According to GGA-PBEsol, the NiPt (11-20) surface [R-3m] (8.0 Å film) has a WF of 5.1 eV.

According to GGA-PBE, a film, in (11-20) orientation, of CHfW (about 8 Å thick) has a WF of 3.5 eV.

According to GGA-PBEsol, the Heusler Co2SnZr (110) surface (6.6 Å film) has a WF of 4.1 eV.

At the LAK level, the (10-10) surface of hexagonal Na3Bi [P63/mmc] (9.4 Å film) shows a WF of 3.1 eV.

At the GGA-PBEsol level, the ordered Zr0.5Ti0.5N (11-20) surface [R-3m] (9.3 Å film) shows a WF of 2.8 eV.

According to GGA-PBEsol, the AgCu2Sn (100) surface [P2_1/m] (10.0 Å film) has a WF of 4.4 eV.

According to optB88-vdW, a film, in (001) orientation, of Si (about 10 Å thick) has a WF of 4.5 eV.

According to GGA-PBE, the (100) facet of costibite (CoSSb) (7.2 Å film) has a WF of 4.7 eV.